First-principles data

Crystal & Case & Theory & Remark & E_vac − E_VBM [eV] \\
\hline
NaSbSeTe & 2D sheet, uniaxial Δa/a0 = +2.4%, with a the shortest lattice vector & RPBE & - & 5.09 \\
tungsten(IV) sulfide & 2D sheet, in-plane εxx = εyy = -0.75% & r2SCAN meta-GGA & - & 5.92 \\
Cr3CoS4Br4 & sheet, -1.2% uniaxial strain along a shortest lattice vector & HSE06 hybrid DFT & - & 6.64 \\
MoTe2 & sheet, +3% biaxial strain in its plane & PW91 & - & 5.10 \\
GaBCO & 2D sheet & DFT (PBEsol) & doubtful & 6.03 \\
SnTiS4 & 2D sheet, using the ZrSnS4 cell parameters & RPBE & - & 6.54 \\
WPCl & sheet, +4% biaxial strain in its plane & DFT (PBEsol) & doubtful & 6.18 \\
MgPbO2 & sheet, +4% biaxial strain in its plane & DFT (PBEsol) & - & 4.49 \\
plumbous oxide & 2D sheet & LDA+U & - & 4.85 \\
GeBi2STe3 & 2D sheet, εyy = +4.5%, other strain components zero, y in-plane and ⊥ shortest lattice vector & HSE06 hybrid DFT & doubtful: the k-points may have missed a band edge, or a crossing of bands & 5.64 \\
zirconium disulphide & 2D sheet, +1.2% in-plane uniaxial strain perpendicular to the shortest lattice vector & HSE06@PBE & - & 6.92 \\
Mo3WO12 & 2D sheet, +1% in-plane uniaxial strain perpendicular to the shortest lattice vector & HSEsol & doubtful & 9.08 \\
GeSc2Te4 & sheet & WC & - & 5.25 \\
PtS2 & sheet & DFT (PBE) & - & 6.35 \\
PtSnS2Se2 & 2D sheet & PW91 & - & 5.53 \\
GST-124 & 2D sheet, in-plane εxx = εyy = +3% & MS2 & doubtful & 5.39 \\
GeSb2STe3 & sheet & DFT (PBEsol) & doubtful & 4.44 \\
InSbSTe2 & 2D sheet, using the BiSbSTe2 cell parameters & DFT (PBE) & doubtful & 5.89 \\
In2TeSe & 2D sheet, in-plane εxx = εyy = -1% & HSE06@PBE & doubtful & 5.72 \\
SnBiSbSe4 & sheet & DFT (PBEsol) & doubtful & 5.47 \\
PtSSe & 2D sheet, in-plane εxx = εyy = -3% & BLYP & - & 5.54 \\
TiZrPtS6 & 2D sheet, in-plane εxx = εyy = +0.75% & DFT (PBE) & - & 6.21 \\
chromic chloride & 2D sheet & DFT (PBE) & - & 6.68 \\
Mo2Te3S & 2D sheet, in-plane εxx = εyy = +2.4% & r2SCAN+SOC & doubtful & 4.82 \\
MoWO6 & 2D sheet, in-plane εxx = εyy = +1.6% & HSE06@PBE & doubtful & 9.35 \\
ZnSnTe2 & 2D sheet, in-plane εxx = εyy = -1.5% & DFT (PBEsol) & doubtful & 5.48 \\
Mo2S3Se & 2D sheet & MS2 & doubtful & 6.16 \\
Mo2S3Te & sheet & DFT (PBE) & - & 5.36 \\
AlBN2 & 2D sheet & DFT-LDA & - & 5.69 \\
As4P3Br3 & 2D sheet & DFT (PBE) & doubtful & 5.40 \\
antimony oxysulfide & 2D sheet, +2.4% in-plane uniaxial strain perpendicular to the shortest lattice vector & DFT (PBEsol) & - & 5.39 \\
zinc monoxide & 2D sheet & DFT (PBEsol) & - & 4.77 \\